* BiNaO<sub>3</sub> in R3c, rhombohedral, neutral oxygen vacancy defect: r2SCAN change in net magnetic moment per vacancy 0.00 Bohr magnetons
* GaInZnO<sub>4</sub> in R3m, rhombohedral, neutral oxygen vacancy defect: r2SCAN change in net magnetic moment per vacancy 0.00 Bohr magnetons